Calculated properties

rev-vdW-DF2//r2SCAN+rVV10 gives the reaction [C2H5O]* + HfI4 → I* + [C2H5O]HfI3 at a full inhibitor layer of ethanol (bound by EtOH → C2H5O* + ½ H2; 5.7 per nm²) on clean Ru(0001) surface (1.57 nm² cell) (remark: not checked against measurements; the separated products may be too high) a reaction energy (from the separated reactants to the separated products) of -0.79 eV.
RPBE//rev-vdW-DF2 predicts that the reaction HCOOH* + F* → HCOO* + HF* on Mo(111) (remark: not checked against measurements) has a reaction energy (each species adsorbed separately) of 0.47 eV.